First-principles data

r2SCAN+U predicts that NiMnSc2O6 (P21/c) has a mean on site force constant (Ni) of 233 N/m, a mean on site force constant (Mn) of 486 N/m, a mean on site force constant (Sc) of 215 N/m and a mean on site force constant (O) of 214 N/m.

r²SCAN gives NaI<sub>3</sub>O<sub>8</sub> (P-4) a mean on site force constant (Na) of 40 N/m, a mean on site force constant (I) of 559 N/m and a mean on site force constant (O) of 209 N/m.

r²SCAN gives Mg<sub>6</sub>Se<sub>5</sub>S (C2/m) a mean on site force constant (Mg) of 64 N/m, a mean on site force constant (Se) of 95 N/m and a mean on site force constant (S) of 86 N/m.

r2SCAN+U gives MnGaAlO<sub>4</sub> (Cmcm) a mean on site force constant (Mn) of 133 N/m, a mean on site force constant (Ga) of 360 N/m, a mean on site force constant (Al) of 426 N/m and a mean on site force constant (O) of 245 N/m.

r²SCAN predicts that BaAu<sub>2</sub>F<sub>8</sub> (I422) has a mean on site force constant (Ba) of 97 N/m, a mean on site force constant (Au) of 580 N/m and a mean on site force constant (F) of 142 N/m.

r2SCAN+U gives Sr<sub>2</sub>FeUO<sub>6</sub> (P2<sub>1</sub>/c) a mean on site force constant (Sr) of 104 N/m, a mean on site force constant (Fe) of 140 N/m, a mean on site force constant (U) of 681 N/m and a mean on site force constant (O) of 145 N/m.

r²SCAN predicts that Heusler Co<sub>2</sub>NbSn has a mean on site force constant (Co) of 121 N/m, a mean on site force constant (Nb) of 173 N/m and a mean on site force constant (Sn) of 187 N/m.

r2SCAN+U predicts that laihunite (Fe<sub>3</sub>Si<sub>2</sub>O<sub>8</sub>) has a mean on site force constant (Fe) of 222 N/m, a mean on site force constant (Si) of 700 N/m and a mean on site force constant (O) of 290 N/m.